Compound & Space group & System & Method & Mean outward shift of the defect site's first shell of neighbours [Å] & Largest shift of a host atom [Å] \\
\hline
GaAlP2 & P3m1 & neutral P-on-Al antisite, 36-atom cell & GGA-PBE & 0.024 & 0.078 \\